Computed values

* W2Mo2Se7Te (Pm), neutral Se vacancy (site 7 of 7), 24-atom cell: HSE06@PBE calculated widest gap near the Fermi level 0.696 eV, calculated gap between filled and empty levels 0.696 eV
* beta-Li3PO4, S substituting for O (SO) (site 2 of 3), site fraction 1/16: DFT (PBEsol) calculated widest gap near the Fermi level 4.772 eV, calculated gap between filled and empty levels 4.772 eV; vs measured: undoped Li3PO4 (γ, Pnma): band gap 8.0 eV (single crystal)